At the r2SCAN on HSE06 geometries level, Cr on Si's site in diamond cubic Si (Fd-3m) (charge -1, spin 3/2, about C3v symmetry, nucleus: Cr with 4 Si at 2.43 Å, part of the defect and with the most spin) shows a net spin within the atom's Voronoi cell of 3.282 electrons.

At the HSE06 hybrid DFT level, a Si_C center in 4H-CSi (4H polytype, charge +1, spin 1/2, on the quasi-cubic site of C, about C1 symmetry, nucleus: Si with 3 C at 1.87 to 1.88 Å and 1 Si at 2.16 Å, 2.16 Å from the atom with the most spin) shows a net spin within the atom's Voronoi cell of 0.001 electrons, a s-orbital spin population in the atom's PAW sphere of -0.001 electrons, a p-projected spin magnetization within the atom's PAW sphere of -0.003 electrons and a d-projected spin magnetization within the atom's PAW sphere of 0.003 electrons.

According to DD-PBE0 on HSE06 geometries, a vacancy of O next to a vacancy of O in HfO2 (Pca21) (charge -1, spin 1/2, on the O site with 4 Hf at a mean 2.18 Å and the O site with 4 Hf at a mean 2.18 Å, about C1 symmetry, nucleus: Hf with 6 O at 2.09 to 2.33 Å, 3.39 Å from the atom with the most spin) (remark: this charge is never the stable one; the electron may be partly the host's own) has a net spin within the atom's Voronoi cell of 0.087 electrons.

At the r2SCAN on HSE06 geometries level, C_Si–V_Si in zinc-blende GeSi (an ordered alloy, charge -1, spin 1/2, about Cs symmetry, nucleus: Si with 4 Ge at 2.40 to 2.41 Å, 2.41 Å from the atom with the most spin, mean of 2 alike) (remark: the ground state is unsure; may be spin-contaminated) shows a net spin within the atom's Voronoi cell of 0.049 electrons.

According to PBEsol on HSE06 geometries, a Si_i center in alpha-quartz O2Si (charge +1, spin 1/2, about C1 symmetry, nucleus: Si with 3 O at 1.59 to 1.62 Å and 1 Si at 2.30 Å, 2.3 Å from the atom with the most spin) (remark: the state is in doubt) has a net spin within the atom's Voronoi cell of 0.136 electrons.

According to r2SCAN on HSE06 geometries, C on Si's site next to a vacancy of N in β-Si3N4 (P63/m) (charge 0, spin 1/2, on the N site with 3 Si at a mean 1.73 Å, about Cs symmetry, nucleus: Si with 3 N at 1.76 to 1.79 Å, 3.34 Å from the atom with the most spin) has a net spin within the atom's Voronoi cell of 0.014 electrons.